When In$_8$SbAs$_7$ (space group F$\bar{4}$3m) is calculated with GW (G0W0@HSE06), the quasiparticle weight at the valence band maximum is 0.75 and the quasiparticle weight at the conduction band minimum is 0.77.
When Cu$_2$InAlSeS$_3$ (space group P1) is calculated with GW (G0W0@r²SCAN), the quasiparticle weight at the valence band maximum is 0.71 and the quasiparticle weight at the conduction band minimum is 0.79.